DFT results

At the HSE06 level, interstitial H in amorphous InGaZnO4 (cooled at 270 K/ps) (mean over sites) (remark: a learned potential made the glass; not checked against measurements) shows a lowest barrier for a single proton hop to another O in the +1 charge state of 0.69 eV.